First-principles data

## 2H-silicon carbide, -4.5% axial strain along [0001] at fixed cross-section
GFN1-xTB (tight binding) results
energy relative to the unstrained cell: 35.72 meV/atom
uniaxial stress, positive in tension: -23.08 GPa

## tetragonal tin diselenide (SnSe2) (I-42d), -3% [110] uniaxial strain
vdW-DF2 results
remark: doubtful: it relaxed to a cell whose proportions differ from the given one's by over 8%
energy relative to the unstrained cell: 1.319 meV/atom
uniaxial stress, positive in tension: -0.434 GPa

## monoclinic AgSe2Y (C2/m), +1% isotropic strain within the (010) plane
SevenNet-l3i5 (machine-learned potential) results
energy relative to the unstrained cell: 1.148 meV/atom
mean in-plane stress, positive in tension: 0.679 GPa

## tetragonal Al3As2P (I-4m2), (001) biaxial strain, ε∥ = +2%, ε⊥ = 0
TPSS results
energy relative to the unstrained cell: 8.992 meV/atom
mean in-plane stress, positive in tension: 3.145 GPa

## rhombohedral CdMgSSe (R3m), -2.25% isotropic strain within the (0001) plane
PET-OMAD-S (machine-learned potential) results
energy relative to the unstrained cell: 7.083 meV/atom
mean in-plane stress, positive in tension: -2.050 GPa

## tetragonal AgLaOSe (P4/nmm), +2% [001] uniaxial strain
PBEsol+D3 results
energy relative to the unstrained cell: 1.719 meV/atom
uniaxial stress, positive in tension: 1.498 GPa

## orthorhombic As3Ga3In2P2 (Imm2), (001) biaxial strain, ε∥ = +2%, ε⊥ = 0
r²SCAN results
energy relative to the unstrained cell: 8.991 meV/atom
mean in-plane stress, positive in tension: 2.882 GPa

## rhombohedral O6SeTe (R-3), -1.2% [0001] uniaxial strain
PBEsol results
energy relative to the unstrained cell: 1.062 meV/atom
uniaxial stress, positive in tension: -2.648 GPa

## AlB3P4 (Cm), -0.8% biaxial strain in the (010) plane
GFN1-xTB (tight binding) results
energy relative to the unstrained cell: 1.671 meV/atom
mean in-plane stress, positive in tension: -2.370 GPa

## 2H-tungsten disulfide (P63/mmc), -4.5% [1-100] uniaxial strain
GFN1-xTB (tight binding) results
remark: doubtful: it relaxed to a cell whose proportions differ from the given one's by over 8%
energy relative to the unstrained cell: 23.61 meV/atom
uniaxial stress, positive in tension: -10.24 GPa

## monoclinic Ge5Si3 (Cm), +1% isotropic strain within the (010) plane
GFN1-xTB (tight binding) results
energy relative to the unstrained cell: 2.065 meV/atom
mean in-plane stress, positive in tension: 1.397 GPa

## AgCuIn2Se4 (I-4), +4.5% shear strain between [001] and [100]
r²SCAN results
energy relative to the unstrained cell: 4.168 meV/atom
shear stress: 1.134 GPa

## orthorhombic Te4Ti3Zr3 (Amm2), +1% [100] uniaxial strain
LDA results
energy relative to the unstrained cell: 1.183 meV/atom
uniaxial stress, positive in tension: 1.673 GPa

## wurtzite zinc sulfide (P63mc), +2% isotropic strain within the (10-10) plane
r²SCAN results
energy relative to the unstrained cell: 6.675 meV/atom
mean in-plane stress, positive in tension: 2.815 GPa

## trigonal F6KNaTi (P312), +3% isotropic strain within the (10-10) plane
LDA results
energy relative to the unstrained cell: 2.949 meV/atom
mean in-plane stress, positive in tension: 1.041 GPa

## SrCaN4 (C2), +2% uniaxial strain along [010]
MACE-MPA-0 (machine-learned potential) results
energy relative to the unstrained cell: 0.826 meV/atom
uniaxial stress, positive in tension: 0.837 GPa